ZnO:Mn (P63mc, [Mn] = 1.2×10²¹ cm⁻³, 2.78% of Zn sites), periodically repeated neutral dopants, lattice constants fixed at the undoped r2SCAN values, no SOC / r²SCAN (remark: not checked against measurements) / change in energy with doping of the lowest level split from the top of the valence band, for majority spin -0.077 eV / weight of the valence band maximum (VBM) state in its lowest split level, majority spin 81 % / energy shift on doping of the second-lowest component of the split valence band maximum in the majority-spin channel 0.904 eV / spectral weight of the second-lowest VBM-derived level (majority spin) 15 %
MgZnO2 (Pmc21) with W on 12.5% of the Mg sites (2.6×10²¹ cm⁻³), ordered alloy, periodic array of neutral dopants, at the undoped r2SCAN lattice, no spin-orbit coupling / LAK on r2SCAN geometries (remark: not checked against measurements; the host is distorted throughout the cell) / doping-induced shift of the lowest level of the split valence band edge (minority spin) -0.485 eV / minority-spin spectral weight of the lowest VBM sublevel 10 % / dopant-induced shift ΔE of the second-lowest sublevel of the minority-spin valence-band edge -0.349 eV / minority-spin spectral weight carried by the second-lowest level arising from the splitting of the valence band maximum (VBM) 15 % / minority-spin shift upon doping of the 3rd-lowest valence-band-edge sublevel 0.043 eV / minority-spin spectral-weight fraction of the third-lowest VBM-derived level 44 %
crystalline ZnSe (F-43m) containing 6.25 Sb_Se impurities per hundred Se sites (1.4×10²¹ cm⁻³), periodically repeated neutral dopants, lattice constants fixed at the undoped r2SCAN values, no SOC / r²SCAN (remark: not checked against measurements; its carriers are neither clearly free nor bound; the valence band edge is ill-defined) / energy of the lowest VBM-derived level in the doped crystal relative to the undoped VBM -0.364 eV / VBM spectral weight (lowest split component) 37 % / dopant-induced energy shift of the second-lowest-lying state split from the valence-band edge 0.520 eV / Bloch spectral weight of the second level of the split VBM in order of increasing energy 60 %
crystalline AlP (F-43m) containing 6.25 Zn_Al impurities per hundred Al sites (1.5×10²¹ cm⁻³), periodically repeated neutral dopants, lattice constants fixed at the undoped r2SCAN values, no SOC / LAK on r2SCAN geometries (remark: not checked against measurements) / energy of the lowest VBM-derived level in the doped crystal relative to the undoped VBM -0.524 eV / VBM spectral weight (lowest split component) 10 % / dopant-induced energy shift of the second-lowest-lying state split from the valence-band edge 0.205 eV / Bloch spectral weight of the second level of the split VBM in order of increasing energy 88 %
GaAs (F-43m) with Sn on 3.12% of the As sites (6.9×10²⁰ cm⁻³), periodic array of neutral dopants, at the undoped r2SCAN lattice, no spin-orbit coupling / LAK on r2SCAN geometries (remark: not checked against measurements) / energy of the lowest VBM-derived level in the doped crystal relative to the undoped VBM -0.518 eV / VBM spectral weight (lowest split component) 20 % / dopant-induced energy shift of the second-lowest-lying state split from the valence-band edge 0.250 eV / Bloch spectral weight of the second level of the split VBM in order of increasing energy 78 %
crystalline AlP (F-43m) containing 6.25 Cd_Al impurities per hundred Al sites (1.5×10²¹ cm⁻³), periodically repeated neutral dopants, lattice constants fixed at the undoped r2SCAN values, no SOC / r²SCAN (remark: not checked against measurements) / energy of the lowest VBM-derived level in the doped crystal relative to the undoped VBM -0.488 eV / VBM spectral weight (lowest split component) 18 % / dopant-induced energy shift of the second-lowest-lying state split from the valence-band edge 0.223 eV / Bloch spectral weight of the second level of the split VBM in order of increasing energy 77 %
GaAlAs2 in the P-4m2 structure with 6.25% substitution of Ga by Cd (6.8×10²⁰ cm⁻³), neutral dopants arranged periodically in an ordered alloy, fixed undoped r2SCAN cell, without spin-orbit interaction / r²SCAN (remark: not checked against measurements) / energy of the lowest VBM-derived level in the doped crystal relative to the undoped VBM -0.557 eV / VBM spectral weight (lowest split component) 7 % / dopant-induced energy shift of the second-lowest-lying state split from the valence-band edge 0.107 eV / Bloch spectral weight of the second level of the split VBM in order of increasing energy 92 %